DFT-HSE06 run on BeZn3Se4 (P-43m), +3% uniaxial strain along [001] finished: average electron effective mass = 0.16 mₑ